First-principles data

[TM] 1T-TaS2: density of electronic states g(E) within roughly 0.2 eV on either side of the Fermi level = 0.517 states/eV per atom, average Fermi velocity = 5.156 10⁵ m/s
[SCAN+rVV10] LiRhPdZn (F-43m): density of electronic states g(E) within roughly 0.2 eV on either side of the Fermi level = 0.484 states/eV per atom, average Fermi velocity = 6.111 10⁵ m/s